First-principles data

Compound & Symmetry & System & Theory & Remark & Result \\
\hline
amorphous Si3N4 with 4.3 NH2 and 4.3 NH per nm² & - & etch step (*N)3SiF + H2O(g) → (*N)2SiF(OH) + *NH (H2O breaking the Si-N back bond), reactant-state bonds at one Si centre: r(Si–F) = 1.59 Å, r(Si–N) = 1.73/1.76/1.78 Å, cell area = 1.16 nm² & rev-vdW-DF2//r²SCAN+rVV10 & r2SCAN+rVV10 missed its lab check on barriers; its edge-sharing tetrahedra may be unusually reactive; one patch of a glass that a learned potential made; one site of one small amorphous model; the surface is metastable, as it has a lower form & activation barrier (from the adsorbed state) 0.94 eV; transition-state energy (relative to the separated reactants) 0.36 eV; reverse barrier 1.81 eV \\
4H-CSi & No. 186 & B$_{i}$, total magnetic moment 0 μB for q = +3 and 1 μB for q = +2, metastable configuration at q = +3 & DD-r²SCAN & - & mass-weighted displacement ΔQ between the charge states (+3/+2) 0.85 amu^½ Å; largest displacement of an atom between the charge states (+3/+2) 0.15 Å \\
RuO2 adsorbed on Ru(0001) precovered with 3.9 CO per nm² & - & 1.02 nm² cell & RPBE//rev-vdW-DF2 & the same calculation in rev-vdW-DF2 missed its lab check on clean surfaces & adsorption energy (negative if bound) -3.23 eV; change in adsorption energy from the clean surface (positive if weaker) 0.31 eV \\
amorphous Al2O3 with 7.2 OH per nm² & - & reaction PCl3 → PCl2* + Cl*, 1.11 nm² cell, gas at 10 Pa & transition-state theory on rev-vdW-DF2//r²SCAN+rVV10 & this method missed its lab check on sticking probabilities; a lower path may exist; includes a surface proton's move; one patch of a glass that a learned potential made; the slab has a lower form; with estimated vibrations & log10 of the rate constant of the reaction from the adsorbed state in s⁻¹ (250 °C) 2.7 \\